Computed values

With r²SCAN, we obtain for monoclinic VMo3S7Se [Cm, #8] (-1% uniaxial deformation along [001]) an electronic density of states near the Fermi level (within about 0.4 eV) of 0.287 states/eV per atom.